DFT results

compound & symmetry & system & method & conduction band minimum below the vacuum level [eV] \\
\hline
C6H8Ag2N4O6S & P-1 & (100) surface, ending in H over O (out of HO), H (out of HO) and O, from the bulk band edges & r²SCAN+rVV10 & 4.13 \\
FeSnF$_4$(1 0 0) & #2 & terminated by half a layer of Fe over F, from the bulk band edges & HSE06 hybrid DFT & 2.32 \\